When Pd3Pt4In in C2/m is calculated with r2SCAN, the absorption of a small sphere in water (400 to 700 nm) is 16 μm²/μm³ and the absorption of a small sphere in water (700 to 1350 nm) is 3.1 μm²/μm³.
We ran r2SCAN on CaLa2Pd4Sb3 in P-4m2 and found that its absorption of a small sphere in water (400 to 700 nm) is 17 μm²/μm³ and its absorption of a small sphere in water (700 to 1350 nm) is 5.3 μm²/μm³.
When ZrAuZn3 in P21/m is calculated with r2SCAN, the absorption of a small sphere in water (400 to 700 nm) is 15 μm²/μm³ and the absorption of a small sphere in water (700 to 1350 nm) is 5.0 μm²/μm³.
We ran r2SCAN on Rh2Ir3S8 in C2/m and found that its absorption of a small sphere in water (400 to 700 nm) is 11 μm²/μm³ and its absorption of a small sphere in water (700 to 1350 nm) is 4.5 μm²/μm³.
We ran r2SCAN on Ba2Au6Sn3 in P-62m and found that its absorption of a small sphere in water (400 to 700 nm) is 22 μm²/μm³ and its absorption of a small sphere in water (700 to 1350 nm) is 6.6 μm²/μm³.
We ran r2SCAN on Ba2Pt3AuIn4 in P-4m2 and found that its absorption of a small sphere in water (400 to 700 nm) is 27 μm²/μm³ and its absorption of a small sphere in water (700 to 1350 nm) is 5.2 μm²/μm³.
We ran r2SCAN on Co3RuAl4 in P4/mmm and found that its absorption of a small sphere in water (400 to 700 nm) is 20 μm²/μm³ and its absorption of a small sphere in water (700 to 1350 nm) is 6.8 μm²/μm³.
We ran r2SCAN on MgNi2Sn in P63/mmc and found that its absorption of a small sphere in water (400 to 700 nm) is 15 μm²/μm³ and its absorption of a small sphere in water (700 to 1350 nm) is 11 μm²/μm³.
When BaSr2In6 in P6/mmm is calculated with r2SCAN, the absorption of a small sphere in water (400 to 700 nm) is 15 μm²/μm³ and the absorption of a small sphere in water (700 to 1350 nm) is 7.1 μm²/μm³.
We ran r2SCAN on ScHfCu2 in Fm-3m and found that its absorption of a small sphere in water (400 to 700 nm) is 21 μm²/μm³ and its absorption of a small sphere in water (700 to 1350 nm) is 8.2 μm²/μm³.
We ran r2SCAN on La5IrGa2 in Pbam and found that its absorption of a small sphere in water (400 to 700 nm) is 21 μm²/μm³ and its absorption of a small sphere in water (700 to 1350 nm) is 5.4 μm²/μm³.
We ran r2SCAN on Pt3CuB in R-3m and found that its absorption of a small sphere in water (400 to 700 nm) is 19 μm²/μm³ and its absorption of a small sphere in water (700 to 1350 nm) is 4.5 μm²/μm³.
When SrYAg10 in Pmmm is calculated with r2SCAN, the absorption of a small sphere in water (400 to 700 nm) is 45 μm²/μm³ and the absorption of a small sphere in water (700 to 1350 nm) is 3.0 μm²/μm³.
When Zr3Cu4Zn4 in Immm is calculated with r2SCAN, the absorption of a small sphere in water (400 to 700 nm) is 16 μm²/μm³ and the absorption of a small sphere in water (700 to 1350 nm) is 4.8 μm²/μm³.
When SrAlSi in P-6m2 is calculated with r2SCAN, the absorption of a small sphere in water (400 to 700 nm) is 12 μm²/μm³ and the absorption of a small sphere in water (700 to 1350 nm) is 12 μm²/μm³.
We ran r2SCAN on MgZr5In4 in P4/mmm and found that its absorption of a small sphere in water (400 to 700 nm) is 15 μm²/μm³ and its absorption of a small sphere in water (700 to 1350 nm) is 7.3 μm²/μm³.